Calculated properties

compound; symmetry; case; theory; remark; electronic DOS in a window of about ±0.2 eV centered on the Fermi energy [states/eV per atom]
Ta2HfC3(001) surface; I4/mmm; 6.7 Å thick film; r2SCAN meta-GGA; doubtful: the k-mesh, or the interpolation on it, may be too coarse; 0.222